[rev-vdW-DF2] CCCHCHCHCC_ads on ruthenium (10-15) (remark: this method missed its lab check): formation energy (against CH4(g) and H2(g)) = 6.70 eV
[HSE06 ΔSCF on r2SCAN+rVV10 geometries] hydroxylated m-HfO2(-111) slab with 2.3 singly coordinated and 2.3 bridge-bonded OH groups per nm² of surface, C atom (in C4H13HfN2; bonded to 3 H and N; one of 4 alike) of the adsorbed product of the step O-Hf(NMe2)3* → O-HfH(NMe2)2* + MeN=CH2 (earlier: Hf(NMe2)4 binds at O-H and loses NMe2 as HNMe2), coverage = 0.76/nm2 (remark: its lab check passed, but had no case like this; the product may have lower forms): core-level C 1s binding energy (from the vacuum level of the adsorbate-free surface, calibrated to one measured line) = 290.68 eV
[r2SCAN+rVV10] polar orthorhombic (Pca21) ZrO2 with Ge on 3.12% of the cation sites, stress-free, one quasi-random Zr31GeO64 cell: mean static permittivity (at fixed strain) = 25.4, static permittivity along the long axis a (at fixed strain) = 21.0, static permittivity along b (at fixed strain) = 27.4, static permittivity along the polar axis c (at fixed strain) = 27.8
[transition-state theory on r2SCAN+rVV10] SiO2 glass with six Si atoms per OH group (represented by Si36O75H6), reaction Si-OH + HCl → Si-Cl + H2O of one molecule with one Si-OH bond, for a single site chosen for its low-energy transition state, bond length 1.61 Å, the Si under attack bound to 4 O and the departing O to 1 H and 1 Si at 125° to that bond (remark: not checked against measurements; the glass is a bond-switching model; may be several orders of magnitude too high; the highest of 2 saddles; no tunnelling or back reaction): log10 of the rate constant in s⁻¹ (once the molecule is beside the bond, 25 °C) = -4.3, log10 of the rate per bond in s⁻¹ (in equilibrium with the gas at 1 bar, 25 °C) = -6.7
[ωB97M-V/SMD//B3LYP-D4] aqueous cleavage of the Sn-O bond of Sn(OH)3-OGa(OH)2(H2O) (a cluster model of an oxide of In, Ga, Zn or Sn, such as IGZO or ITO) by F⁻, 1 M etchant, 3 more waters treated explicitly, bond from the metal to the incoming group forms first (remark: this method missed its lab check; the metal has fewer neighbors than in many solids, so may react far more easily than its film; the metal may hold too few waters; ωB97M-V's barriers on metals are below measured ones; forms with a further bridge, which can be much lower, were left out): Gibbs energy barrier at 25 °C (largest rise from the reactants or any minimum reached first) = 47.2 kJ/mol, log10 of the Eyring rate per bond in s⁻¹ (25 °C, 1 mol/L of etchant) = 4.5
[TASK] V_O with added N near the a-HfO2/a-InGaZn4O7 interface, a-InGaZn4O7 side of interface 1, d = 2.7 Å (remark: one site in one model; includes a wider rearrangement of the stack; the same calculation in HSE06 missed its lab check): transition level above valence band of amorphous InGaZn4O7 (+3/+2) = 1.01 eV
[r2SCAN+rVV10//rev-vdW-DF2] elementary step NH3* → NH2* + H* on CO-covered Mo(110) with 7.1 preadsorbed CO per nm², 1.12 nm² surface supercell (remark: the same calculation in rev-vdW-DF2 missed its lab check on clean surfaces' barriers; the layer rearranges into a higher form than its reference, and a lower one may exist): activation barrier from the adsorbed reactant = 1.07 eV, reverse activation barrier from the separately adsorbed products = 1.46 eV, energy of the transition state less that on the clean surface, both relative to the gas = -0.11 eV
[PBEsol on rescaled r2SCAN geometries] RuAl (Pm-3m), free-standing 0.63 nm thick (110) film, 3 atomic layers, with 7.9 N atoms/nm² adsorbed in an ordered layer on the top face, 300 K, current along [1-10] (remark: not checked against measurements): ballistic conductance per width = 3.47 G₀/nm, ballistic conductance per cross-sectional area = 0.426 ×10¹⁵ S/m², ratio to the bulk's ballistic conductance per area = 0.311, ratio to the bulk's conductivity (at the same constant relaxation time) = 0.137, ratio to the clean film's ballistic conductance (along the same crystal direction) = 0.467
[rev-vdW-DF2] adsorbed SiH3(OH) on bare Cu(111), associative (non-dissociative) adsorption at 1.14 nm⁻² (remark: at best metastable, as a reacted form is lower in r2SCAN+rVV10): shortest bond from adsorbate H to surface Cu = 1.62 Å
[PBE0-D3(BJ)] the gas-phase reaction SiHCl3 + NH3 → SiHCl2(NH2) + HCl: magnitude of the transition state's imaginary frequency = 173 cm-1, N-H distance in the transition state (breaking bond) = 1.122 Å, Si-Cl distance in the transition state (breaking bond) = 2.913 Å, Cl-H distance in the transition state (forming bond) = 1.754 Å, Si-N distance in the transition state (forming bond) = 1.827 Å
[r2SCAN molecular dynamics] Pt(111) without adsorbates, one impact of a neutral 6.8 eV Xe atom, θi = 45° from the normal, impact parameters b1 = 0.94 Å and b2 = 1.90 Å (both top-layer Pt), Ts = 0 K (remark: one trajectory, not a mean): kinetic energy of the atoms that stay (at the run's end, after 411 fs) = 0.89 eV, gain in potential energy (at the run's end, after 411 fs) = 0.99 eV, energy carried off by the damping that stands for the surrounding solid (at the run's end, after 411 fs) = 0.77 eV
[r²SCAN] amorphous In-Ga-Zn oxide (In:Ga:Zn = 4:1:1), In atom (with a share of the trapped electrons; neighbours O at 2.10, 2.11, 2.11, 2.15 and 2.53 Å; nearest metal In at 2.88 Å; 6.21 Å from the defect) at interstitial H (charge -1; as a hydroxyl; nearest metals Zn at 2.2 Å, In at 2.4 Å, In at 2.6 Å, Ga at 2.7 Å and Zn at 3.2 Å) (remark: a learned potential made the glass; the structure isn't a minimum in HSE06; metals trap two of the electrons, and in HSE06 such forms are almost never as stable as charge +1; includes a lasting rearrangement of the glass): gain of s electrons in the atom's sphere (relative to the same atom without the defect) = 0.05
[r²SCAN] β-silicon nitride, C_Si-P_Si associate, charge -3, C1 symmetry, local vibrational mode: the highest of 5 found about its light atoms, mainly a stretch of N-P (remark: the defect has a further local mode, which wasn't calculated; further local modes may be missing): share of the mode's kinetic energy (on an N 1.53 Å from the defect's P) = 0.79, share of the mode's kinetic energy (on the defect's P) = 0.13
[r2SCAN+rVV10//rev-vdW-DF2] CH2CH(a) → CH2C(a) + H(a) on the Si-terminated (10-12) face of TaSi2 (remark: not checked against measurements): reaction energy (each species adsorbed separately) = -0.03 eV
[harmonic transition-state theory on optB88-vdW//rev-vdW-DF2] the reaction P2* → 2 P* on Si-terminated NbSi2(10-12) (remark: the same calculation in rev-vdW-DF2 missed its lab check on barriers): log10 of the backward rate constant in s⁻¹ (300 °C, per site at unit coverages) = 5.4
[optB88-vdW] SiCl4 on the bare (001) surface of TiSi2 in the C54 structure, coverage 0.64 per nm², reacted: split into SiCl3 (on Si and Ti) and Cl (on Ti), 1 Si-Cl bond opened (remark: not checked against measurements; the thin slab distorts; the surface is metastable, as it has a lower form; other products may be lower): reactive adsorption energy from the gas (negative if exothermic) = -2.94 eV
[ωB97M-V//ωB97X-D3(BJ)] gaseous NiH, name: nickel monohydride: ground-state spin multiplicity = 2
[r²SCAN] tantalum nitride (P-6m2), WC-type, [0001] tension under a constant hydrostatic pressure of 4 GPa, other stress components relaxed, stress and strain relative to the hydrostatic state (remark: past the first instability in r2SCAN): distance between the Ta-N neighbours that the load stretches most (at 17.5% tensile strain) = 2.367 Å, distance between the Ta-N neighbours that the load stretches most (at 20% tensile strain) = 2.391 Å, distance between the Ta-N neighbours that the load stretches most (at 22.5% tensile strain) = 2.417 Å, distance between the Ta-N neighbours that the load stretches most (at 25% tensile strain) = 2.442 Å, distance between the Ta-N neighbours that the load stretches most (at 27.5% tensile strain) = 2.469 Å, distance between the Ta-N neighbours that the load stretches most (at 30% tensile strain) = 2.496 Å
[ωB97X-D3(BJ)] gaseous Co(CO)2(NO)(NH3)⁻, doublet, anion of: amminedicarbonyl(nitrosyl)cobalt (remark: the ion is at best metastable): Co-C distance (center to ligand) = 1.756 Å, shortest Co-N distance (center to ligand) = 1.833 Å, longest Co-N distance (center to ligand) = 2.275 Å, C-Co-C angle = 99 degrees, smallest C-Co-N angle = 114 degrees, largest C-Co-N angle = 122 degrees
[HSE06-D3(BJ)//r2SCAN+rVV10] a-InGaZnO4 (6.9 OH/nm²), reaction HfCl4 → HfCl4* (between the inhibitors) at a full inhibitor layer of (dimethylamino)trimethylsilane (bound by SiMe3(NMe2) + H* → SiC3H9* + C2H7N; 3.4 per nm²), less one molecule per cell,, 1.16 nm² surface unit cell (remark: not checked against measurements; one patch of a glass that a learned potential made; the slab has a lower form): reaction energy (from the separated reactants to the adsorbed products) = -2.40 eV
[RPBE//rev-vdW-DF2] NH3 bound to the silicon-terminated (10-11) face of hexagonal-phase MoSi2 (remark: the same calculation in rev-vdW-DF2 missed its lab check on binding energies): harmonic free energy of adsorption at 10 Pa (200 °C) = 0.71 eV, harmonic free energy of adsorption at 10 Pa (300 °C) = 0.94 eV, harmonic free energy of adsorption at 10 Pa (400 °C) = 1.17 eV
[CCSD(T)//PBE0-D3(BJ)] the gas-phase reaction HN(CH3)2 → CH3NH + CH3: reaction enthalpy at 298 K = 336.2 kJ/mol
[r2SCAN+rVV10] gadolinium-doped Hf0.5Zr0.5O2, monoclinic P21/c polymorph, 12.5% cation-site substitution, 3.12% of O sites vacant as compensation, Hf14Zr14Gd4O62 SQS supercell, one configuration, matched to the polar phase's (001) plane at -2% biaxial strain, own lowest-energy orientation: volume per cation site = 34.45 Å³, mean in-plane stress (positive if tensile) = -9.3 GPa
[r2SCAN+rVV10] fluorinated Y2O3(111) surface of the bixbyite phase at a F coverage of 3.1 nm⁻², top Y atom (originally bonded to 3 O and 3 F) carrying 1 hfac (the surface has 1 F fewer), surface unit cell of 1.94 nm² (remark: a state may be metastable): Bader charge of the Y atom = 2.23 e, total Bader charge of the ligands = -0.93 e, outward displacement of the Y atom = 0.01 Å, length of the Y atom's shortest bond to the surface = 2.16 Å, number of the Y atom's remaining bonds to the surface = 5
[HSE06 ΔSCF on r2SCAN+rVV10 geometries] a-Al2O3 (7.2 OH/nm²), O atom (bonded to H and C; donating an H bond to O) of intact adsorbed acetic acid, coverage = 0.90/nm2 (remark: not checked against measurements; one small patch, and a learned potential made the glass; the surface is metastable, as it has a lower form): core-level O 1s binding-energy shift (relative to O bonded to H and C in gaseous AcOH) = -0.99 eV
[PBE0-D3(BJ)/SMD//B3LYP-D4] aqueous cleavage of the Si-C bond of Si(OH)3-C≡CH (a cluster model of a low-k film, as made or after a plasma) by HF2⁻, microsolvated by 3 extra waters, 1 mol/L etchant, associative route (remark: this method missed its lab check): Gibbs energy of the product complex relative to the separated reactants (25 °C) = -56.0 kJ/mol
[transition-state theory on rev-vdW-DF2 on r2SCAN+rVV10 geometries] amorphous SiO2 of low density, one triplet O2 molecule (remark: not checked against measurements; the glass is a bond-switching model; the search can miss sites where the gas takes an electron or reacts; uncertain by an order of magnitude or more; a real film may be far more permeable; in some cells the top is approximate, as no saddle converged, or what the saddle joins is unconfirmed): log10 of the permeability in mol/(m s Pa) (dilute gas, 25 °C, median over 5 cells) = -11.2, log10 of the permeability in mol/(m s Pa) (dilute gas, 200 °C, median over 5 cells) = -11.8, log10 of the permeability in mol/(m s Pa) (dilute gas, 400 °C, median over 5 cells) = -12.0, log10 of the permeability in mol/(m s Pa) (dilute gas, 900 °C, median over 5 cells) = -12.2
[LAK on r2SCAN geometries] amorphous indium gallium zinc oxide with an atomic ratio of In:Ga:Zn = 1:4:1, Ga atom (bonded to 4 O; 3.83 Å from the defect) at interstitial H (charge +1; as a hydroxyl; nearest metals Ga at 2.5 Å, Ga at 2.5 Å, Ga at 2.7 Å, Ga at 2.7 Å and Ga at 2.8 Å) (remark: such values missed their lab check; a learned potential made the glass): quadrupole coupling C_Q of ⁷¹Ga = 8.6 MHz
[LC-ωPBE-D3(BJ)/SMD//B3LYP-D4] GeF3-OSiH3 + HF + H3O⁺ reaction (aqueous, Ge-O cleavage, SiGe oxide cluster model), 1 M pre-complexed etchant, +3 explicit H2O, associative route (remark: this method missed its lab check): Gibbs energy of the reactant complex relative to the separated reactants (25 °C) = 43.6 kJ/mol, Gibbs energy of the first intermediate relative to the separated reactants (adduct, 25 °C) = 4.9 kJ/mol, Gibbs energy of the second transition state relative to the separated reactants (Ge-O forms and H transfer, 25 °C) = 15.2 kJ/mol, Gibbs energy of the second intermediate relative to the separated reactants (adduct, 25 °C) = -7.1 kJ/mol, Gibbs energy of the third intermediate relative to the separated reactants (adduct, 25 °C) = -14.1 kJ/mol, Gibbs energy of the product complex relative to the separated reactants (25 °C) = -7.6 kJ/mol
[r2SCAN with HSE06 band edges + a hydrogenic model with r2SCAN's band mass] wurtzite GaN (P63mc), S on N's site, in the growth that favours it most, with chemical potentials relative to the elements of -1.28 eV for S and -1.03 eV for N (remark: not converged with the cell's size; not checked against measurements): formation energy with Fermi level at valence band top (charge 0) = 2.42 eV
[r²SCAN] Hf0.5Zr0.5O2 (polar orthorhombic Pca2₁) doped with Er on 18.8% of the cation sublattice and charge-balanced by vacancies on 4.69% of O sites, zero stress, single Hf13Zr13Er6O61 SQS, single domain, axis 1 ∥ long axis, axis 3 ∥ P (fluorite reference) (remark: not checked against measurements; the polar phase is strongly distorted; a more distorted form of the stress-free polar phase is lower; functionals disagree widely): piezoelectric constant e33 = -0.54 C/m²
[ωB97M-V/SMD//B3LYP-D4 with no outer waters] [GeCl3(OH)] (solvent: water), tetrahedral geometry, singlet state: HOMO energy = -11.720 eV, LUMO energy (may be a diffuse state) = -0.159 eV, continuum solvation energy = -21.8 kJ/mol, dipole moment = 2.33 D